First-principles data

ZnTe (F-43m), B on Te's site by r2SCAN+rVV10 => closest boron–zinc distance, charge state +1 2.11 angstrom, boron displacement from the lattice site in the +1 charge state 0.68 angstrom, closest boron–zinc distance, charge state 0 2.05 angstrom, boron displacement from the lattice site in the 0 charge state 0.57 angstrom